At the DFT (PBE) level, the (100) surface of WMoSi4 (Cmmm) (4.6 Å film) shows an average nearest-neighbour interatomic distance of 2.533 angstrom, a height difference between the highest and lowest nuclei in the film of 2.485 angstrom and a shortest interatomic distance of 2.528 angstrom.
According to DFT (PBE), the (010) surface of Nb3CN2 (Immm) (6.6 Å film) has an average nearest-neighbour interatomic distance of 2.138 angstrom, a height difference between the highest and lowest nuclei in the film of 4.703 angstrom and a shortest interatomic distance of 2.061 angstrom.
At the DFT (PBEsol) level, a Bi2O2Te(101) slab (I4/mmm) (slab thickness = 7.6 Å) shows an average nearest-neighbour interatomic distance of 2.352 angstrom, a height difference between the highest and lowest nuclei in the film of 5.854 angstrom and a shortest interatomic distance of 2.156 angstrom.
According to DFT (PBEsol), an orthorhombic InS(010) slab (slab thickness = 16.0 Å) has an average nearest-neighbour interatomic distance of 2.549 angstrom, a height difference between the highest and lowest nuclei in the film of 13.28 angstrom and a shortest interatomic distance of 2.525 angstrom.
At the rev-vdW-DF2 level, a two-dimensional crystal of alpha-GeSe (Pnma) (layer count 2) shows an average nearest-neighbour interatomic distance of 2.553 angstrom, a z_max − z_min of the atomic positions of 8.121 angstrom and an average interlayer spacing of 5.546 angstrom.
According to DFT (PBE), a NiZnSn8(100) slab (C222) (slab thickness = 12.9 Å) has an average nearest-neighbour interatomic distance of 2.679 angstrom, a height difference between the highest and lowest nuclei in the film of 12.22 angstrom and a shortest interatomic distance of 2.577 angstrom.
According to DFT (PBEsol), a slab cut parallel to the (110) plane of Ra (~11 Å thick, outermost Ra replaced by Hf) has an average nearest-neighbour interatomic distance of 2.951 angstrom, a z_max − z_min of the atomic positions of 3.032 angstrom and a shortest interatomic distance between a substituted site and the remainder of the film of 2.951 angstrom.
According to DFT (PBE), a wurtzite GaP(11-20) slab (slab thickness = 7.8 Å) has an average nearest-neighbour interatomic distance of 2.342 angstrom, a height difference between the highest and lowest nuclei in the film of 6.187 angstrom and a shortest interatomic distance of 2.319 angstrom.